Simulation summary

According to r2SCAN, orthorhombic LaMn2NTe2 (#59) has a largest atomic moment of 3.54 μB, a magnetisation of 0.00 T and a lead of parallel spins over the best other order of -262 meV per magnetic atom.

According to r²SCAN+U, trigonal Ta2V4O9 (#158) has a largest atomic moment of 2.11 μB, a magnetisation of 0.00 T and a lead of parallel spins over the best other order of -152 meV per magnetic atom.

According to r2SCAN, orthorhombic Cs2FeO4 (cesium ferrate) (#62) (remark: the magnetic order is undecided) has a largest atomic moment of 1.28 μB, a magnetisation of 0.00 T and a lead of parallel spins over the best other order of -1 meV per magnetic atom.

According to r2SCAN, orthorhombic Gd5Y3O12 (#24) (remark: the magnetic order is undecided) has a largest atomic moment of 6.85 μB, a magnetisation of 0.26 T and a lead of parallel spins over the best other order of -4 meV per magnetic atom.

At the r2SCAN level, tetragonal Sc23VO32 (#123) (remark: the magnetic order is undecided) shows a largest atomic moment of 1.79 μB, a magnetisation of 0.02 T and a size of the spin polarisation at Fermi level of 18 %.

At the r²SCAN+U level, V6O13 (C2/m) shows a largest atomic moment of 0.80 μB, a magnetisation of 0.21 T, a size of the spin polarisation at Fermi level of 100 % and a lead of parallel spins over the best other order of 5 meV per magnetic atom.

According to r²SCAN+U, monoclinic WO2 (tungsten dioxide) (#15) has a largest atomic moment of 0.97 μB and a magnetisation of 0.59 T.

According to r2SCAN, rhombohedral Hf2Co3Ni (#166) has a largest atomic moment of 1.48 μB, a magnetisation of 0.46 T, a size of the spin polarisation at Fermi level of 33 % and a lead of parallel spins over the best other order of 27 meV per magnetic atom.

According to r2SCAN, CrAlGe (Fdd2) has a largest atomic moment of 2.72 μB, a magnetisation of 0.00 T, a size of the spin polarisation at Fermi level of 0.00 % and a lead of parallel spins over the best other order of -65 meV per magnetic atom. In experiments on CrAlGe (TiSi2 type, Fddd), the saturation moment per atom is 0.137 μB (5 K, spontaneous moment).

According to r²SCAN+rVV10, orthorhombic CuPd3O4 (#65) has a largest atomic moment of 0.53 μB, a magnetisation of 0.00 T and a lead of parallel spins over the best other order of -10 meV per magnetic atom.

At the r2SCAN level, monoclinic CaDy3WMn3B16 (#6) (remark: 4f moments left out; the magnetic order is undecided) shows a largest atomic moment of 2.22 μB, a magnetisation of 0.19 T, a size of the spin polarisation at Fermi level of 40 % and a lead of parallel spins over the best other order of -1 meV per magnetic atom.

At the r²SCAN+U level, Mn(BF4)F (C2/c) shows a largest atomic moment of 4.12 μB, a magnetisation of 0.00 T and a lead of parallel spins over the best other order of -11 meV per magnetic atom.

According to r²SCAN+U, VWO4 (Cmmm) has a largest atomic moment of 1.55 μB, a magnetisation of 0.53 T and a lead of parallel spins over the best other order of 10 meV per magnetic atom.

At the r2SCAN level, cubic Bi2Re2O7 (#227) shows a largest atomic moment of 1.28 μB, a magnetisation of 0.00 T and a lead of parallel spins over the best other order of -174 meV per magnetic atom.

According to r2SCAN, NiRu2Te6 (P-3) has a largest atomic moment of 0.98 μB, a magnetisation of 0.00 T and a size of the spin polarisation at Fermi level of 4 %.

At the r2SCAN level, rhombohedral Eu2Ag6Zn3In8 (#166) shows a largest atomic moment of 6.90 μB, a magnetisation of 0.00 T, a size of the spin polarisation at Fermi level of 0.00 % and a lead of parallel spins over the best other order of -5 meV per magnetic atom.

According to r²SCAN+U, monoclinic Ni5GeO8 (#12) has a largest atomic moment of 1.68 μB, a magnetisation of 0.00 T and a lead of parallel spins over the best other order of -35.3 meV per magnetic atom.

At the r²SCAN+rVV10 level, monoclinic CoFeO2(OH)2 (#12) shows a largest atomic moment of 3.91 μB, a magnetisation of 0.00 T and a lead of parallel spins over the best other order of -16 meV per magnetic atom.

At the r2SCAN level, cubic V6NiZn (#200) (remark: the magnetic order is undecided) shows a largest atomic moment of 0.65 μB, a magnetisation of 0.00 T, a size of the spin polarisation at Fermi level of 0.00 % and a lead of parallel spins over the best other order of -1 meV per magnetic atom.

At the r²SCAN+U level, rhombohedral GaCrF6 (#155) shows a largest atomic moment of 2.41 μB, a magnetisation of 0.00 T and a lead of parallel spins over the best other order of -4 meV per magnetic atom.

According to r²SCAN+U, orthorhombic Lu2CrSbO7 (#74) (remark: the magnetic order is undecided) has a largest atomic moment of 2.47 μB, a magnetisation of 0.27 T and a lead of parallel spins over the best other order of 0.0 meV per magnetic atom.

At the r2SCAN level, tetragonal CoIr4 (#87) (remark: the magnetic order is undecided) shows a largest atomic moment of 1.97 μB, a magnetisation of 0.00 T, a size of the spin polarisation at Fermi level of 0.00 % and a lead of parallel spins over the best other order of -3 meV per magnetic atom.

According to r2SCAN, monoclinic Sr2Ca2Dy2NiAl2O11 (#12) (remark: 4f moments left out) has a largest atomic moment of 1.52 μB, a magnetisation of 0.00 T and a lead of parallel spins over the best other order of -112 meV per magnetic atom.

At the r2SCAN level, Bi4Fe3CrO12 (P1) shows a largest atomic moment of 3.78 μB, a magnetisation of 0.09 T and a lead of parallel spins over the best other order of -164 meV per magnetic atom.